A Zn atom (bonded to 4 O at 1.96 to 2.17 Å) in amorphous Ga-Zn-O with Ga:Zn = 1:5 (undefected host, quenched structure no. 7) was studied in HSE06 on r2SCAN geometries (remark: such values missed their lab check; a learned potential made the glass), where its ⁶⁷Zn C_Q equals 26.8 MHz.
Within r²SCAN, a Zn atom (bonded to 4 O; 3.03 Å from the defect) (the higher in coupling of 2 such) at an O vacancy (charge 0; the missing O was bonded to 4 Zn; nearest metals Zn at 1.2 Å, Zn at 1.5 Å, Zn at 2.6 Å, Zn at 3.0 Å and Zn at 3.0 Å) in amorphous In-Zn-O with In:Zn = 1:3 (remark: such values missed their lab check; a learned potential made the glass; it may ionize in a larger cell; includes a lasting rearrangement of the glass) is found to have a ⁶⁷Zn C_Q of 25.0 MHz and a ηQ of 0.71.
A Zn atom (bonded to 4 O; 3.49 Å from the defect) at an O vacancy (charge 0; the missing O was bonded to 3 In and 1 Zn; nearest metals Zn at 1.9 Å, In at 1.9 Å, In at 2.1 Å, In at 2.3 Å and Ga at 3.3 Å) in amorphous In-Ga-Zn-O (In:Ga:Zn = 2:1:3) was studied in r²SCAN (remark: such values missed their lab check; a learned potential made the glass), where its ⁶⁷Zn C_Q equals 12.8 MHz and its ηQ equals 0.89.
A Zn atom (bonded to 4 O; 3.48 Å from the defect) at interstitial H (charge -1; as a hydroxyl; nearest metals Zn at 2.6 Å, Zn at 2.6 Å, In at 2.6 Å, In at 2.6 Å and Ga at 2.7 Å) in amorphous In-Ga-Zn-O (In:Ga:Zn = 5:1:3) was studied in LAK on r2SCAN geometries (remark: such values missed their lab check; a learned potential made the glass; metals trap two of the electrons, and in HSE06 such forms are almost never as stable as charge +1; includes a lasting rearrangement of the glass), where its ⁶⁷Zn C_Q equals -9.0 MHz.
Within HSE06 on r2SCAN geometries, a Zn atom (bonded to 4 O at 1.89 to 2.15 Å) in amorphous Ga-Zn oxide (Ga:Zn = 1:2) (defect-free, quenched sample 7) (remark: such values missed their lab check; a learned potential made the glass) is found to have a ⁶⁷Zn C_Q of 27.8 MHz.
A Zn atom (bonded to 4 O at 1.95 to 2.03 Å) in amorphous In-Zn-O with In:Zn = 1:5 (undefected host, quenched structure no. 6) was studied in HSE06 on r2SCAN geometries (remark: such values missed their lab check; a learned potential made the glass), where its ⁶⁷Zn C_Q equals 13.9 MHz.
Within HSE06 on r2SCAN geometries, a Zn atom (bonded to 4 O; 2.49 Å from the defect) at interstitial H (charge -1; as a hydroxyl; nearest metals Zn at 2.4 Å, Zn at 2.4 Å, Zn at 2.5 Å, Zn at 2.6 Å and Ga at 2.7 Å) in amorphous Ga-Zn-O with Ga:Zn = 1:1 (remark: such values missed their lab check; a learned potential made the glass; metals trap two of the electrons; includes a lasting rearrangement of the glass) is found to have a ⁶⁷Zn C_Q of 20.2 MHz.
A Zn atom (bonded to 3 O; 2.49 Å from the defect) at interstitial H (charge -1; as a hydroxyl; nearest metals Zn at 2.3 Å, Zn at 2.5 Å, Ga at 2.6 Å, Ga at 2.6 Å and Zn at 2.7 Å) in amorphous In-Ga-Zn-O (In:Ga:Zn = 1:3:6) was studied in r²SCAN (remark: such values missed their lab check; a learned potential made the glass; it may ionize in a larger cell; metals trap two of the electrons, and in HSE06 such forms are almost never as stable as charge +1), where its ⁶⁷Zn C_Q equals -29.9 MHz and its ηQ equals 0.31.